DFT results

| Compound | Space group | System | Functional | Volume [Å³ per atom] |
|---|---|---|---|---|
| Au2O | P4/nmm | no spin | r2SCAN+rVV10 | 16.5 |
| In2W2O5 | #14 | - | r2SCAN | 14.7 |
| ZnGa2As2 | #156 | - | r2SCAN+rVV10 | 21.2 |
| MoTe3 | #2 | NSP calculation | r2SCAN+rVV10 | 28.7 |